Calculated properties

When N2O adsorbed on a bare TiN(100) slab (non-dissociative adsorption, θ = 0.86 nm⁻²) is calculated with rev-vdW-DF2 (remark: at best metastable, as a reacted form is lower in r2SCAN+rVV10), the shortest bond from adsorbate N to surface Ti is 1.97 Å.